First-principles data

Cu₂Sn₃ in R-3c, #167, (0001) face, 5.2 Å thin film / BEEF-vdW / vacuum work function: 4.19 eV
Y2Rh2Au in P4/mbm, (100) surface, 10.7 Å film / hybrid DFT (HSE06) / vacuum work function: 3.06 eV
V₃W₃N₄ in P4mm, #99, (110) face, 4.1 Å thin film / DFT-PBEsol / vacuum work function: 3.71 eV
Pd₃Au₃Cu₂ in Immm, #71, (100) face, 5.9 Å thin film / vdW-DF3-opt2 / vacuum work function: 5.35 eV
MnFe3 in P4/mmm, (110) surface, 5.9 Å film / DFT-PBEsol (remark: doubtful) / vacuum work function: 4.96 eV
IrRhAl₄ in C2/m, #12, (010) face, 3.6 Å thin film / optB88-vdW / vacuum work function: 4.06 eV
PtNiCu₆ in C2/m, #12, (010) face, 5.5 Å thin film / DFT (r2SCAN) / vacuum work function: 4.86 eV
CaPtAuAl₂ in P4/nmm, #129, (100) face, 8.6 Å thin film / r2SCAN+SOC / vacuum work function: 3.93 eV
FeB-type HfSi in Pnma, (001) surface, 10.4 Å film / DFT (r2SCAN) / vacuum work function: 4.07 eV
AuAgIn in I4mm, #107, (110) face, 7.6 Å thin film / DFT (r2SCAN) / vacuum work function: 4.46 eV
ZrV2Ga4 in I4/mmm, (101) surface, 4.0 Å film / hybrid DFT (HSE06) / vacuum work function: 4.61 eV
V2MnPd8 in C2/m, (100) surface, 13.2 Å film / hybrid DFT (HSE06) (remark: doubtful: the cells may be in different spin or electronic states, so their differences needn't come from the stated change) / vacuum work function: 3.94 eV
D023 ZrAl3 in I4/mmm, (100) surface, 8.0 Å film / DFT-PBEsol / vacuum work function: 4.32 eV; vs experiment: ZrAl3 (phase not stated): work function 3.31 eV (1400 K, approximate)
Pt4NiCu5, (100) film, about 13 Å thick (on the ordered crystal's own axes), with Co for the outermost Cu / DFT (r2SCAN) / vacuum work function: 4.80 eV
ScHfGe4 in Amm2, (010) surface, 7.6 Å film / hybrid DFT (HSE06) / vacuum work function: 4.49 eV
HfTiSi in P-62m, #189, (10-10) face, 12.0 Å thin film / rev-vdW-DF2 / vacuum work function: 3.94 eV
BaNiCu₂ in R-3m, #166, (11-20) face, 6.2 Å thin film / hybrid DFT (HSE06) / vacuum work function: 2.91 eV
SrRh₂SiGe in P4/nmm, #129, (110) face, 6.3 Å thin film / DFT-PBEsol / vacuum work function: 3.72 eV
Sc₆SeS₅ in C2/m, #12, (010) face, 11.0 Å thin film / hybrid DFT (HSE06) / vacuum work function: 2.63 eV
Ba2AgIn2 in C2/m, (010) surface, 5.2 Å film / hybrid DFT (HSE06) / vacuum work function: 2.41 eV
V₃Te₂ in I4/mmm, #139, sheet, N = 3 layers / HISS+SOC / vacuum work function: 4.05 eV
HfTiNi2 in P21/m, (010) surface, 9.9 Å film / DFT (LDA) / vacuum work function: 4.34 eV
HfMn₂P₂ in I4/mmm, #139, (100) face, 5.7 Å thin film / DFT (LDA) (remark: doubtful) / vacuum work function: 4.74 eV
LaCu2P2 in I4/mmm, (101) surface, 11.0 Å film / DFT-PBEsol / vacuum work function: 4.79 eV